Computed values

zinc-blende GaP (F-43m), Si on Ga's site by DD-RSH-CAM (remark: not converged with the cell's size; this method missed its lab check on levels) → spectral width of the emission at T = 300 K (h⁺ capture, initial q = 0) 0.24 eV
GaAl7N8 (Cm), Pt on Al's site, an ordered alloy, on the 2a site with 4 N neighbours at a mean 1.90 Å by HSE → spectral width of the emission at T = 300 K (h⁺ capture, initial q = -1) 0.55 eV
beta-Ga₂O₃, Re at the Ga position (Re_Ga), on the 4i site with 6 O neighbours at a mean 2.00 Å by HSE → emission FWHM at 300 K for electron capture in charge state +2 0.72 eV
hexagonal La₂O₃, Ce at the La position (Ce_La) by DD-RSH-CAM (remark: not checked against measurements) → spectral width of the emission at T = 300 K (h⁺ capture, initial q = 0) 0.79 eV
monoclinic ZrO₂ (P2₁/c, No. 14), Ru at the Zr position (Ru_Zr) by HSE → spectral width of the emission at T = 300 K (h⁺ capture, initial q = -1) 0.61 eV
ordered Sc₀.₁₂₅Al₀.₈₇₅N (Cm, No. 8), Hf at the Al position (Hf_Al), an ordered alloy, on the 2a site with 4 N neighbours at a mean 1.91 Å by HSE (remark: a lower state may be missing; this method missed its lab check on levels) → spectral width of the emission at T = 300 K (h⁺ capture, initial q = 0) 0.64 eV
CuAu-I Ga₀.₅Al₀.₅As, Ir at the Al position (Ir_Al), an ordered alloy by DD-RSH-CAM (remark: a lower state may be missing) → emission FWHM at 300 K for electron capture in charge state +1 0.28 eV
tetragonal PbTiO3 (P4mm), As on Pb's site by HSE (remark: this method missed its lab check on levels) → spectral width of the emission at T = 300 K (h⁺ capture, initial q = 0) 0.65 eV
rutile GeO₂, Na at the Ge position (Na_Ge) by HSE (remark: a charge may not be stable) → emission FWHM at 300 K for electron capture in charge state -2 0.76 eV
3C-SiC (F-43m, No. 216), W at the Si position (W_Si) by DD-RSH-CAM → emission FWHM at 300 K for electron capture in charge state +2 0.46 eV
B1 MgO, Gd at the Mg position (Gd_Mg) by DD-RSH-CAM (remark: this method missed its lab check on levels) → spectral width of the emission at T = 300 K (h⁺ capture, initial q = 0) 0.78 eV
rutile SnO₂, Mo at the Sn position (Mo_Sn) by HSE → emission FWHM at 300 K for electron capture in charge state +2 0.63 eV
c-In₂O₃, N at the O position (N_O) by DD-RSH-CAM (remark: this method missed its lab check on levels) → spectral width of the emission at T = 300 K (h⁺ capture, initial q = -1) 0.61 eV
B-Ta₂O₅, Mn at the Ta position (Mn_Ta) by DD-RSH-CAM (remark: this method missed its lab check on levels) → spectral width of the emission at T = 300 K (h⁺ capture, initial q = -3) 0.83 eV
HfO2 (Pca21), interstitial Ru by HSE (remark: a lower state may be missing; a charge may not be stable; this method missed its lab check on levels) → spectral width of the emission at T = 300 K (h⁺ capture, initial q = +1) 0.82 eV
ordered In₀.₁₂₅Al₀.₈₇₅N (Cm, No. 8), Cr at an interstitial site (Crᵢ), an ordered alloy by HSE (remark: a lower state may be missing; this method missed its lab check on levels) → emission FWHM at 300 K for electron capture in charge state +3 0.68 eV
ordered Hf₀.₅Zr₀.₅O₂ (Cmmm, No. 65), P at an interstitial site (Pᵢ) by DD-RSH-CAM (remark: a lower state may be missing; a charge may not be stable; this method missed its lab check on levels) → spectral width of the emission at T = 300 K (h⁺ capture, initial q = -4) 0.53 eV
YAG (Y₃Al₅O₁₂) (Ia-3d, No. 230), Mo at an interstitial site (Moᵢ) by DD-RSH-CAM (remark: a lower state may be missing; this method missed its lab check on levels) → emission FWHM at 300 K for electron capture in charge state +4 0.86 eV
rhombohedral MoS₂, Sn at the S position (Sn_S), on the 3a site with 3 Mo neighbours at a mean 2.40 Å by HSE → emission FWHM at 300 K for electron capture in charge state 0 0.20 eV
HfSiO4 (I41/amd), Ta on Hf's site by DD-RSH-CAM (remark: this method missed its lab check on levels) → spectral width of the emission at T = 300 K (h⁺ capture, initial q = 0) 0.74 eV
ZnInGaO₄ (R3m, No. 160), N at the O position (N_O), on the 3a site with 3 Ga neighbours at a mean 1.91 Å by HSE (remark: not checked against measurements) → spectral width of the emission at T = 300 K (h⁺ capture, initial q = -1) 0.60 eV
alpha-Al₂O₃, Pd at an interstitial site (Pdᵢ) by HSE (remark: a lower state may be missing; this method missed its lab check on levels) → spectral width of the emission at T = 300 K (h⁺ capture, initial q = 0) 0.88 eV
cubic ZnTe, As at the Zn position (As_Zn) by HSE (remark: a charge may not be stable) → spectral width of the emission at T = 300 K (h⁺ capture, initial q = 0) 0.46 eV
β-Si3N4 (P63/m), In on Si's site by HSE (remark: a lower state may be missing; not checked against measurements) → emission FWHM at 300 K for electron capture in charge state 0 0.67 eV